First-principles data

| Formula | Space group | Case | Functional | Remark | Result |
|---|---|---|---|---|---|
| WVS4 | - | 2D sheet | SevenNet-0 (machine-learned potential) | without LO-TO splitting | highest zone-center phonon frequency 394 cm-1 |
| Y2BAlN4 | Pmm2 | - | DFT-PBE | - | density 4.464 g/cm³; mean distance to the nearest neighbour 1.848 Å; lattice constant a 3.315 Å; lattice constant b 4.878 Å; lattice constant c 6.249 Å; mean distance from the B site to its 3 nearest neighbours 1.733 Å |
| GaSn2 | Fm-3m | - | DFT (LDA) | doubtful | density of states within about 0.2 eV of the Fermi level 0.633 states/eV per atom; mean Fermi velocity 9.759 10⁵ m/s |
| Cs2AgTlCl6 | P4/mmm | - | DFT-PBEsol | doubtful | lattice constant c 10.55 Å |